DFT results

Ca2Al2Se5 (P-3m1, No. 164), at 300 K by r2SCAN+rVV10 => phonon thermal conductivity 7.9 W m-1 K-1, monoisotopic lattice thermal conductivity 8.3 W m-1 K-1, lattice contribution to the thermal conductivity with 100 nm grains 5.0 W m-1 K-1, thermal diffusivity α (lattice only) 5.3 mm²/s, isochoric heat capacity per unit volume 1.49 MJ/(m³ K), heat-capacity-weighted phonon–phonon linewidth in per cent of frequency 1.0
SrNiSi2O6 (C2/c, No. 15), at 600 K by r2SCAN+U => phonon thermal conductivity 3.4 W m-1 K-1, monoisotopic lattice thermal conductivity 3.4 W m-1 K-1, lattice contribution to the thermal conductivity with 100 nm grains 2.8 W m-1 K-1, thermal diffusivity α (lattice only) 1.1 mm²/s, isochoric heat capacity per unit volume 3.19 MJ/(m³ K), heat-capacity-weighted phonon–phonon linewidth in per cent of frequency 3.0
CaGaF5 (C2/c, No. 15), at 300 K by r²SCAN => phonon thermal conductivity 2.6 W m-1 K-1, monoisotopic lattice thermal conductivity 2.6 W m-1 K-1, lattice contribution to the thermal conductivity with 100 nm grains 2.4 W m-1 K-1, thermal diffusivity α (lattice only) 1.0 mm²/s, isochoric heat capacity per unit volume 2.49 MJ/(m³ K), heat-capacity-weighted phonon–phonon linewidth in per cent of frequency 6.1
Cu3AsSeS3 (Cm, No. 8), at 300 K by r²SCAN => a-axis phonon thermal conductivity κ_ph 4.5 W m-1 K-1, lattice thermal conductivity along the b axis 3.9 W m-1 K-1, c-axis lattice thermal conductivity 4.0 W m-1 K-1
Ca3Ta2O8 (Cmce, No. 64), at 300 K by r²SCAN => a-axis phonon thermal conductivity κ_ph 5.4 W m-1 K-1, lattice thermal conductivity along the b axis 3.5 W m-1 K-1, c-axis lattice thermal conductivity 4.6 W m-1 K-1
SrBiO2Br (Cmcm), at 600 K by r²SCAN => phonon thermal conductivity 1.7 W m-1 K-1, monoisotopic lattice thermal conductivity 1.7 W m-1 K-1, lattice contribution to the thermal conductivity with 100 nm grains 1.5 W m-1 K-1, thermal diffusivity α (lattice only) 0.88 mm²/s, isochoric heat capacity per unit volume 1.88 MJ/(m³ K), heat-capacity-weighted phonon–phonon linewidth in per cent of frequency 5.5
MgSc2SnO6 (R3, No. 146), at 300 K by r²SCAN => phonon thermal conductivity 11 W m-1 K-1, monoisotopic lattice thermal conductivity 11 W m-1 K-1, lattice contribution to the thermal conductivity with 100 nm grains 5.8 W m-1 K-1, thermal diffusivity α (lattice only) 4.0 mm²/s, isochoric heat capacity per unit volume 2.73 MJ/(m³ K), heat-capacity-weighted phonon–phonon linewidth in per cent of frequency 1.4
Nb2Co2GaBi (I-42d, No. 122), at 300 K by r²SCAN => a-axis phonon thermal conductivity κ_ph 14 W m-1 K-1, lattice thermal conductivity along the b axis 14 W m-1 K-1, c-axis lattice thermal conductivity 9.8 W m-1 K-1
CuGa3As2Te2 (P-4m2, No. 115), at 300 K by r2SCAN+rVV10 => phonon thermal conductivity 14 W m-1 K-1, monoisotopic lattice thermal conductivity 14 W m-1 K-1, lattice contribution to the thermal conductivity with 100 nm grains 6.5 W m-1 K-1, thermal diffusivity α (lattice only) 8.6 mm²/s, isochoric heat capacity per unit volume 1.59 MJ/(m³ K), heat-capacity-weighted phonon–phonon linewidth in per cent of frequency 0.70
TaMnIrAl (F-43m, No. 216), at 600 K by r²SCAN => phonon thermal conductivity 13 W m-1 K-1, monoisotopic lattice thermal conductivity 13 W m-1 K-1, lattice contribution to the thermal conductivity with 100 nm grains 8.4 W m-1 K-1, thermal diffusivity α (lattice only) 4.6 mm²/s, isochoric heat capacity per unit volume 2.88 MJ/(m³ K), heat-capacity-weighted phonon–phonon linewidth in per cent of frequency 0.69
orthorhombic perovskite terbium cobaltite, at 600 K by r2SCAN+U => phonon thermal conductivity 4.6 W m-1 K-1, monoisotopic lattice thermal conductivity 4.6 W m-1 K-1, lattice contribution to the thermal conductivity with 100 nm grains 3.5 W m-1 K-1, thermal diffusivity α (lattice only) 1.2 mm²/s, isochoric heat capacity per unit volume 3.71 MJ/(m³ K), heat-capacity-weighted phonon–phonon linewidth in per cent of frequency 3.2
La4CuO7 (C2/m, No. 12), at 600 K by r²SCAN => a-axis phonon thermal conductivity κ_ph 2.4 W m-1 K-1, lattice thermal conductivity along the b axis 2.4 W m-1 K-1, c-axis lattice thermal conductivity 2.0 W m-1 K-1
InAl2CrS6 (C2/c), at 300 K by r²SCAN => phonon thermal conductivity 4.4 W m-1 K-1, monoisotopic lattice thermal conductivity 4.4 W m-1 K-1, lattice contribution to the thermal conductivity with 100 nm grains 2.3 W m-1 K-1, thermal diffusivity α (lattice only) 2.5 mm²/s, isochoric heat capacity per unit volume 1.78 MJ/(m³ K), heat-capacity-weighted phonon–phonon linewidth in per cent of frequency 1.6
14H-silicon carbide, at 600 K by r²SCAN => phonon thermal conductivity 130 W m-1 K-1, monoisotopic lattice thermal conductivity 130 W m-1 K-1, lattice contribution to the thermal conductivity with 100 nm grains 59 W m-1 K-1, thermal diffusivity α (lattice only) 38 mm²/s, isochoric heat capacity per unit volume 3.33 MJ/(m³ K), heat-capacity-weighted phonon–phonon linewidth in per cent of frequency 0.38
BaNd2ZnO5 (I4/mcm, No. 140), at 300 K by r²SCAN => phonon thermal conductivity 3.1 W m-1 K-1, monoisotopic lattice thermal conductivity 3.1 W m-1 K-1, lattice contribution to the thermal conductivity with 100 nm grains 2.5 W m-1 K-1, thermal diffusivity α (lattice only) 1.3 mm²/s, isochoric heat capacity per unit volume 2.41 MJ/(m³ K), heat-capacity-weighted phonon–phonon linewidth in per cent of frequency 3.2
RbSnIO6 (P6322), at 600 K by r²SCAN => a-axis phonon thermal conductivity κ_ph 3.1 W m-1 K-1, lattice thermal conductivity along the b axis 3.1 W m-1 K-1, c-axis lattice thermal conductivity 0.63 W m-1 K-1